gallium arsenide [F-43m], tensile loading in the [210] direction, uniaxial stress state
functional: r2SCAN meta-GGA
lateral strain normal to both the tensile axis and [001] at 15% elongation: -0.6 %
lateral strain normal to both the tensile axis and [001] at 17.5% elongation: -0.5 %
lateral strain normal to both the tensile axis and [001] at 20% elongation: -0.2 %
lateral strain normal to both the tensile axis and [001] at 22.5% elongation: -0.1 %
lateral strain normal to both the tensile axis and [001] at 25% elongation: 0.1 %
lateral strain normal to both the tensile axis and [001] at 27.5% elongation: 0.3 %

fluorine on oxygen's site in a stack of monoclinic ZrO2(010) sandwiched between TiN(001) electrodes, N = 9.2×10¹³ cm⁻², m-ZrO2 site coordinated to 3 Zr, 9.8 Å from the electrode's outermost plane at interface 1
functional: r2SCAN meta-GGA
remark: one site in one model; the oxide holds a little charge at the Fermi level
stable charge state for EF at the electrode Fermi level: 1 e